Computed values

At the GGA-PBEsol level, EuFe5 intermetallic in #191 (remark: doubtful: the average over energy may be far from the value at the Fermi level itself, and can even change the other way) shows a DOS within ~0.2 eV of E_F of 2.639 states/eV per atom.
According to WC, PdCoNi2B4 (palladium cobalt nickel boride) in #6 has a calculated band gap E_g of 0.00 eV.
According to GGA-PBEsol, Cu2SbSn in #65 has a DOS within ~0.2 eV of E_F of 0.393 states/eV per atom and a Fermi-surface average of v_F of 10.29 10⁵ m/s.
At the r²SCAN level, ordered InP0.5As0.5 in #166 shows a shear sound speed (polycrystalline) of 2.467 km s⁻¹ and an elastic Debye temperature θ_D of 270.9 K.
At the r²SCAN level, Au6Cu5 in Immm shows a DOS within ~0.4 eV of E_F of 0.278 states/eV per atom.
According to r²SCAN, Sr3MgFe2O9 (strontium magnesium iron oxide) in #156 has a CBM effective mass of 0.59 m_0.
According to r²SCAN, CsTlTcFCl5 in P42mc has a mass density of 4.275 g cm⁻³, a mean NN distance of 2.497 Å, a lattice parameter along the a axis of 7.166 Å and a c lattice constant of 9.552 Å.
At the GGA-PBEsol level, Pd2Pt13 in P-1 shows a ΔE_f of -0.01 eV/atom.
At the r²SCAN level, MgSnF6 in Fm-3m (remark: doubtful) shows a directional harmonic mean hole mass ⟨1/m_h*⟩⁻¹ of 2.801 m_0.
At the GGA-PBEsol level, Na2TlPSe4 in #121 (fixed Na2TlPS4 cell) shows a directional harmonic mean hole mass ⟨1/m_h*⟩⁻¹ of 0.517 m_0.
According to PET-MAD-S 1.6 (machine-learned potential), Nb3GaN (niobium gallium nitride) in #63 has a ΔE_f of -0.80 eV/atom.
At the GGA-PBEsol level, L21 VRu2Ga shows a volume per atom of 13.2 Å³ per atom.
At the PET-OMat-S+D3(BJ) (machine-learned potential) level, ordered Ag2Si0.5Ge0.5S3 in #8 (pressurized to 4 GPa) shows a volume per atom of 19.4 Å³ per atom.
At the r²SCAN level, scandium disilicide in #225 shows a DOS within ~0.2 eV of E_F of 0.455 states/eV per atom, a Fermi-surface average of v_F of 7.934 10⁵ m/s and an E − E(Cmcm) of 636.1 meV atom⁻¹.
According to r²SCAN, PbCu2SiTe4 in #23 has an onset energy of strong light absorption (abs. coeff. 10/μm) of 1.562 eV, a reflectance R at λ = 589 nm of 44.16 %, a refractive index n (λ = 589 nm) of 4.263, an optical constant k at λ = 589 nm of 1.685, a refractive index n (λ = 193 nm) of 1.300 and an optical constant k at λ = 193 nm of 1.951.
At the r2SCAN+D3(BJ) level, ordered In0.75Ga0.25Se0.75S0.25 in #160 shows a directional harmonic mean hole mass ⟨1/m_h*⟩⁻¹ of 0.267 m_0.
At the GGA-PBEsol level, MgCu4P2 (magnesium copper phosphide) in #166 (uniaxial [11-20] strain of +2%) shows a calculated band gap E_g of 0.00 eV.
According to r²SCAN, CsCoS2 in R3m has a B_0 of 69 GPa.
According to LDA, fcc elemental iron (uniaxial [110] strain of -0.5%) has a DOS within ~0.2 eV of E_F of 1.303 states/eV per atom, a Fermi-surface average of v_F of 3.181 10⁵ m/s, a spin polarisation in the vicinity of the Fermi level of -14.74 % and a largest atomic spin magnetic moment of 2.330 μB. Measurements on unstrained Fe (fcc, Fm-3m) find an ordered moment of 0.7 μB (for Fe, metastable fcc phase).
According to SevenNet-l3i5 (machine-learned potential), VNi2Si (vanadium nickel silicide) in #11 has a Voigt–Reuss–Hill shear modulus of 46.54 GPa, a Young's modulus (Voigt–Reuss–Hill average) of 128.2 GPa, a Poisson's ratio from the Hill-averaged bulk and shear moduli of 0.377, a longitudinal sound speed in the polycrystalline material of 5.762 km s⁻¹, a shear sound speed (polycrystalline) of 2.561 km s⁻¹ and an elastic Debye temperature θ_D of 381.3 K.
At the r²SCAN level, Al13C2 (aluminum carbide) in #166 shows a DOS within ~0.4 eV of E_F of 0.321 states/eV per atom, a Voigt–Reuss–Hill shear modulus of 25.97 GPa, a Young's modulus (Voigt–Reuss–Hill average) of 69.57 GPa, a stiffness matrix element C11 of 103.2 GPa, a stiffness matrix element C12 of 51.00 GPa and a stiffness matrix element C13 of 53.63 GPa.
According to GGA-PBEsol, CaLa2CoBi intermetallic in #74 (ε_biax = +0.5% in the (001) plane) has a calculated band gap E_g of 0.00 eV.
According to OFR2, ZnSiSe in #156 has a ΔE_f of 0.06 eV/atom.
At the r²SCAN level, Sc3CoIn3Ge2 (scandium cobalt indium germanide) in #189 shows a DOS within ~0.2 eV of E_F of 0.359 states/eV per atom, a Voigt–Reuss–Hill shear modulus of 58.73 GPa, a Young's modulus (Voigt–Reuss–Hill average) of 145.8 GPa, a stiffness matrix element C11 of 166.4 GPa, a stiffness matrix element C12 of 62.27 GPa and a stiffness matrix element C13 of 59.05 GPa.